DFT results

HSE predicts that Ag2BeGeSe4 (I-4) has a computed band gap of 1.69 eV.

r²SCAN gives Mg4Pt2Ag (R-3m) (remark: the crystal is unstable) an energy to give off solid Mg of 0.25 eV per Mg atom.

HSE gives rock-salt sodium hydride a computed least direct gap of 5.81 eV.

G₀W₀@r²SCAN predicts that C4H2ON3ClF6 (P-1) has a computed least direct gap by G0W0 with spin-orbit coupling of 6.49 eV and a computed excess of the least direct gap over the band gap by G0W0 with spin-orbit coupling of 0.00 eV.

r²SCAN predicts that CsYMnSe3 (Cmcm) has a formation energy of -1.70 eV per atom.

r²SCAN predicts that Ca2NbO4 (Pbam) has a density of 4.38 g/cm³ and an energy above competing phases of 75 meV/atom.

r²SCAN+rVV10 gives the (331) surface of Ga3AlSb4 (P-43m) (remark: may be polar) a surface energy of 0.85 J/m².

HSE gives Bi2Po3 (R-3m) a computed band gap of 0.00 eV.